Task: estimate the BEEF-vdW result for pyrochlore gadolinium hafnate.
Answer: computed energy band gap 2.56 eV

Task: estimate the r²SCAN+rVV10 result for Br<sub>6</sub>Cu<sub>2</sub>Re (P-3).
Answer: computed energy band gap 0.87 eV

Task: estimate the LDA result for Cu<sub>4</sub>Ni<sub>2</sub>Sn<sub>5</sub> (C2/c).
Answer: computed energy band gap 0.00 eV

Q: What does r²SCAN give for MgTc2O8 (P-3m1)?
A: The computed energy band gap is 3.68 eV.